Simulation summary

Compound	Symmetry	Theory	Result
VAtO₅	Cc	r²SCAN+rVV10	ΔHf -1.42 eV per atom
GaTi₄Se₄S₄	F4̄3m	r²SCAN	volume per atom 21.4 Å3/atom